Relaxed structures from a DFT study of an ordered monolayer of the carboxylic acid C5H10O2 (R-COOH → RCOO* + ½ H2, R = butyl) on bare Al(111)

They can include metastable forms, forms that only their symmetry keeps from distorting, and reference structures, such as a clean host or a free molecule. Many lattices were held, and may come from another functional. Learned potentials proposed many of the starting structures, and made any amorphous part.

A slab (12 Al, 5 C, 9 H and 2 O atoms), relaxed in rev-vdW-DF2 with the first 6 atoms held:
28
Lattice="-4.2304 -2.4424 0 0 -4.8848 0 0 0 36" pbc="T T F"
Al -2.82 -3.257 1
Al 0 -3.257 1
Al -1.41 -0.814 1
Al -1.41 -4.071 3.303
Al -2.82 -1.628 3.303
Al 0 -1.628 3.303
Al -2.82 -4.919 5.697
Al -1.381 -2.423 5.702
Al -0.042 -4.862 5.753
Al -2.803 -3.269 7.908
Al -4.196 -5.706 8.202
Al -1.391 -0.844 8.24
O -1.295 -5.435 10.15
O -0.162 -3.478 10.104
C -0.821 -4.387 10.716
C -1.122 -4.181 12.178
H -2.128 -3.712 12.205
H -0.01 -2.349 12.361
H -1.234 -5.168 12.656
H -3.359 -6.22 12.906
C -0.124 -3.296 12.918
C -0.552 -3.016 14.359
H -1.542 -2.52 14.352
H -3.642 -3.621 14.63
H -0.699 -3.971 14.894
C -3.784 -4.596 15.124
H -2.797 -5.084 15.176
H -4.117 -4.404 16.156

A slab (12 Al, 5 C, 9 H and 2 O atoms), relaxed in rev-vdW-DF2 with the first 6 atoms held:
28
Lattice="-4.2304 -2.4424 0 0 -4.8848 0 0 0 36" pbc="T T F"
Al -2.82 -3.257 1
Al 0 -3.257 1
Al -1.41 -0.814 1
Al -1.41 -4.071 3.303
Al -2.82 -1.628 3.303
Al 0 -1.628 3.303
Al -2.851 -4.873 5.699
Al -4.2 -2.428 5.698
Al -1.407 -2.493 5.759
Al -1.41 -5.671 7.912
Al -4.216 -5.666 8.247
Al -2.836 -3.223 8.201
O -2.557 -3.254 10.096
O -0.295 -3.267 10.159
C -1.442 -3.325 10.723
C -1.516 -3.475 12.22
H -0.243 -0.331 12.319
H -2.487 -3.946 12.444
H -1.567 -2.455 12.649
H -3.654 -6.152 12.723
C -0.373 -4.259 12.858
C -0.643 -4.516 14.343
H -1.599 -5.062 14.442
H -3.62 -3.841 14.577
H -0.796 -3.551 14.859
C -3.771 -2.857 15.048
H -2.811 -2.318 15.006
H -4.012 -3.029 16.109

A slab (12 Al, 5 C, 9 H and 2 O atoms), relaxed in rev-vdW-DF2 with the first 6 atoms held:
28
Lattice="-4.2304 -2.4424 0 0 -4.8848 0 0 0 36" pbc="T T F"
Al -2.82 -3.257 1
Al 0 -3.257 1
Al -1.41 -0.814 1
Al -1.41 -4.071 3.303
Al -2.82 -1.628 3.303
Al 0 -1.628 3.303
Al -2.787 -4.87 5.698
Al -0.001 -0.037 5.701
Al -1.449 -2.417 5.751
Al -4.211 -5.709 7.903
Al -2.789 -3.293 8.202
Al -1.363 -0.821 8.255
O -2.761 -2.986 10.096
O -1.656 -1.015 10.166
C -2.423 -1.898 10.687
H -4.045 -5.988 11.681
C -3.106 -6.492 11.996
H -3.41 -2.568 12.436
H -1.967 -4.725 12.497
H -0.43 -1.722 12.917
C -2.346 -5.633 13
C -1.201 -1.498 13.675
H -3.052 -5.297 13.779
H -1.57 -2.478 14.035
H -0.251 -4.61 14.529
C -0.598 -0.722 14.845
H -3.971 -3.692 15.294
H -1.349 -5.458 15.639

A slab (28 Al, 10 C, 18 H and 4 O atoms), relaxed in rev-vdW-DF2 with the first 14 atoms held:
60
Lattice="-9.8709 -2.4424 0 0 -4.8848 0 0 0 36" pbc="T T F"
Al -7.051 -5.699 1
Al -4.23 -5.699 1
Al -8.461 -3.257 1
Al -5.641 -3.257 1
Al -2.82 -3.257 1
Al 0 -3.257 1
Al -1.41 -0.814 1
Al -8.461 -6.513 3.303
Al -7.051 -4.071 3.303
Al -4.23 -4.071 3.303
Al -1.41 -4.071 3.303
Al -5.641 -1.628 3.303
Al -2.82 -1.628 3.303
Al 0 -1.628 3.303
Al -8.467 -4.919 5.625
Al -5.65 -4.912 5.625
Al -2.868 -4.86 5.616
Al -0.014 -4.861 5.588
Al -1.412 -2.465 5.616
Al -7.041 -2.422 5.599
Al -4.192 -2.415 5.688
Al -8.475 -3.251 7.815
Al -5.662 -3.286 7.903
Al -1.43 -0.775 7.859
Al -7.067 -5.702 8.22
Al -4.277 -5.701 8.234
Al -2.819 -3.259 8.201
Al -0.019 -3.227 8.164
O -7.376 -5.859 10.125
O -9.637 -5.77 10.071
O -2.938 -3 10.104
O -4.099 -1.06 10.138
C -8.527 -6.005 10.667
C -3.493 -2.027 10.721
H -7.303 -3.334 11.757
C -8.6 -6.515 12.082
H -9.559 -7.05 12.183
C -3.469 -2.04 12.228
H -2.039 -3.645 12.405
H -4.345 -2.643 12.538
C -7.425 -2.517 12.495
H -1.325 -2.037 12.535
H -6.492 -1.931 12.453
H -3.653 -1.012 12.585
H -8.671 -5.637 12.753
C -2.202 -2.642 12.838
H -6.296 -4.803 13.565
H -8.59 -3.657 13.906
C -7.631 -3.105 13.891
C -6.496 -4.032 14.329
C -2.283 -2.727 14.363
H -5.561 -3.468 14.479
H -0.871 -4.372 14.612
H -3.174 -3.319 14.643
H -7.749 -2.287 14.626
H -0.138 -2.762 14.782
H -2.445 -1.716 14.782
C -1.042 -3.354 14.999
H -6.733 -4.543 15.276
H -1.139 -3.421 16.094

A slab (28 Al, 10 C, 18 H and 4 O atoms), relaxed in rev-vdW-DF2 with the first 14 atoms held:
60
Lattice="-5.6405 -4.8848 0 1.4101 -7.3272 0 0 0 36" pbc="T T F"
Al -4.23 -10.584 1
Al -2.82 -8.141 1
Al 0 -8.141 1
Al -4.23 -5.699 1
Al -1.41 -5.699 1
Al -2.82 -3.257 1
Al 0 -3.257 1
Al -4.23 -8.956 3.303
Al -1.41 -8.956 3.303
Al -2.82 -6.513 3.303
Al 0 -6.513 3.303
Al -4.23 -4.071 3.303
Al -1.41 -4.071 3.303
Al 0 -1.628 3.303
Al -2.843 -9.81 5.593
Al -4.276 -7.327 5.611
Al -1.398 -7.319 5.598
Al -5.629 -4.888 5.648
Al -1.4 -2.474 5.633
Al -2.829 -4.934 5.665
Al 0.003 -4.888 5.717
Al -2.84 -8.193 7.801
Al 0.018 -8.21 7.94
Al -2.818 -3.274 7.909
Al -1.436 -5.776 8.1
Al -4.217 -10.634 8.175
Al -4.256 -5.731 8.193
Al -0.014 -3.287 8.313
O -1.7 -5.861 10.011
O -4.337 -10.46 10.075
O -3.954 -5.868 10.11
O 0.161 -3.629 10.207
C -2.805 -6.066 10.63
C 0.703 -4.661 10.739
H -2.355 -8.701 11.285
H -0.909 -7.71 11.394
C -1.845 -7.954 11.926
C -2.7 -6.675 12.006
C 0.628 -4.814 12.236
H 1.021 -6.938 12.336
H -3.714 -6.867 12.39
H -3.188 -10.825 12.497
H -0.445 -4.876 12.489
H -2.393 -3.206 12.463
H -4.672 -8.752 12.691
H -2.217 -5.951 12.687
H -1.02 -2.111 12.651
C -4.248 -10.893 12.799
C -1.964 -2.432 13.122
C -1.51 -8.577 13.278
H -2.433 -8.899 13.79
H -1.053 -7.812 13.932
H -1.726 -2.898 14.092
C -4.349 -10.985 14.321
H -5.317 -5.788 14.474
H 0.23 -6.192 14.616
H -3.894 -4.734 14.635
H -3.995 -10.041 14.776
C -4.962 -4.831 14.889
H -5.043 -4.887 15.985

A slab (28 Al, 10 C, 18 H and 4 O atoms), relaxed in rev-vdW-DF2 with the first 14 atoms held:
60
Lattice="-9.8709 -2.4424 0 0 -4.8848 0 0 0 36" pbc="T T F"
Al -7.051 -5.699 1
Al -4.23 -5.699 1
Al -8.461 -3.257 1
Al -5.641 -3.257 1
Al -2.82 -3.257 1
Al 0 -3.257 1
Al -1.41 -0.814 1
Al -8.461 -6.513 3.303
Al -7.051 -4.071 3.303
Al -4.23 -4.071 3.303
Al -1.41 -4.071 3.303
Al -5.641 -1.628 3.303
Al -2.82 -1.628 3.303
Al 0 -1.628 3.303
Al -5.682 -4.867 5.608
Al -2.829 -4.871 5.606
Al -0.004 -4.872 5.609
Al -1.413 -2.465 5.628
Al -7.022 -2.426 5.611
Al -8.477 -4.928 5.661
Al -4.226 -2.486 5.662
Al -4.264 -5.671 7.84
Al -8.436 -3.229 7.846
Al -1.412 -0.788 7.928
Al -7.067 -5.68 8.215
Al -2.798 -3.253 8.188
Al -0.023 -3.252 8.227
Al -5.634 -3.23 8.195
O -7.353 -5.666 10.123
O -9.617 -5.641 10.134
O -5.33 -3.23 10.108
O -3.066 -3.237 10.085
C -8.482 -5.632 10.726
C -4.194 -3.256 10.693
H -0.832 -4.96 11.96
C -8.441 -5.53 12.23
C -4.157 -3.358 12.195
H -8.024 -4.526 12.439
H -4.088 -4.442 12.425
H -6.281 -3.181 12.464
H -3.209 -2.91 12.536
H -0.659 -2.629 12.543
H -7.675 -6.238 12.582
H -5.404 -1.667 12.69
C -0.393 -4.738 12.949
C -5.364 -2.752 12.904
C -9.76 -5.736 12.969
H -9.404 -2.977 13.066
H -9.609 -5.419 14.019
H -1.859 -1.128 13.97
C -1.4 -5.016 14.067
H -2.214 -4.274 14.068
C -5.341 -2.99 14.414
H -5.245 -4.075 14.607
H -7.501 -2.942 14.734
H -4.438 -2.523 14.848
H -6.702 -6.253 14.961
H -0.913 -4.968 15.055
C -6.589 -2.455 15.119
H -6.549 -2.632 16.204

A slab (16 Al, 5 C, 9 H and 2 O atoms), relaxed in rev-vdW-DF2 with the first 8 atoms held:
32
Lattice="-5.6405 0 0 0 -4.8848 0 0 0 36" pbc="T T F"
Al -2.82 -3.257 1
Al 0 -3.257 1
Al -4.23 -0.814 1
Al -1.41 -0.814 1
Al -4.23 -4.071 3.303
Al -1.41 -4.071 3.303
Al -2.82 -1.628 3.303
Al 0 -1.628 3.303
Al -2.855 -4.851 5.647
Al -1.424 -2.454 5.636
Al -5.621 -0.007 5.639
Al -4.194 -2.4 5.73
Al -0.018 -3.299 7.919
Al -1.432 -0.819 7.861
Al -2.837 -3.286 8.181
Al -4.284 -0.83 8.252
O -2.826 -2.979 10.086
O -4.05 -1.084 10.154
C -3.274 -1.948 10.702
H -1.89 -4.699 11.3
H -0.773 -1.181 11.26
C -1.543 -0.686 11.881
C -2.736 -1.651 12.073
H -4.725 -4.426 12.182
H -0.253 -3.133 12.462
H -2.417 -2.586 12.559
H -3.513 -1.172 12.688
C -5.461 -4.043 12.907
C -0.909 -0.201 13.184
H -0.484 -1.057 13.74
H -1.688 -4.652 13.839
H -4.929 -3.751 13.828

A slab (16 Al, 5 C, 9 H and 2 O atoms), relaxed in rev-vdW-DF2 with the first 8 atoms held:
32
Lattice="2.8203 4.8848 0 -2.8203 4.8848 0 0 0 36" pbc="T T F"
Al 0 1.628 1
Al -1.41 4.071 1
Al 1.41 4.071 1
Al 0 6.513 1
Al 0 3.257 3.303
Al -1.41 5.699 3.303
Al 1.41 5.699 3.303
Al 0 8.141 3.303
Al 0.004 4.892 5.648
Al 2.813 4.89 5.649
Al -1.408 7.29 5.722
Al 1.409 7.307 5.674
Al -1.415 4.11 7.93
Al 1.407 4.155 7.942
Al -0.019 1.671 8.295
Al 0.006 6.551 8.351
O 0.257 1.74 10.193
O -0.303 6.618 10.246
C -1.449 6.686 10.816
C -1.474 6.883 12.31
H -0.551 3.022 12.354
H -0.82 7.75 12.522
H -0.663 1.305 12.715
H -0.96 6.016 12.768
C -0.046 2.204 12.9
C -0.009 2.52 14.395
H -1.909 3.588 14.473
H 0.618 3.417 14.562
H 0.492 1.696 14.937
H 0.784 6.742 14.858
C -1.401 2.751 14.981
H -1.358 2.987 16.055

A slab (16 Al, 5 C, 9 H and 2 O atoms), relaxed in rev-vdW-DF2 with the first 8 atoms held:
32
Lattice="-5.6405 0 0 0 -4.8848 0 0 0 36" pbc="T T F"
Al -2.82 -3.257 1
Al 0 -3.257 1
Al -4.23 -0.814 1
Al -1.41 -0.814 1
Al -4.23 -4.071 3.303
Al -1.41 -4.071 3.303
Al -2.82 -1.628 3.303
Al 0 -1.628 3.303
Al -2.816 -4.843 5.64
Al -0.006 -4.84 5.645
Al -4.234 -2.466 5.694
Al -1.409 -2.445 5.672
Al -4.234 -0.766 7.848
Al -1.407 -0.753 7.938
Al -2.803 -3.191 8.162
Al -0.016 -3.201 8.249
O -3.079 -3.252 10.058
O -5.334 -3.35 10.158
C -4.173 -3.484 10.682
H -2.976 -0.894 11.559
H -1.946 -4.416 11.976
C -4.061 -3.982 12.101
C -2.873 -0.054 12.273
H -5.016 -4.46 12.371
H -3.943 -3.103 12.763
H -1.559 -2.345 13.11
H -0.593 -0.971 13.679
C -2.741 -0.6 13.694
C -1.532 -1.525 13.847
H -3.665 -1.142 13.971
H -2.66 -4.644 14.407
H -1.482 -1.967 14.854
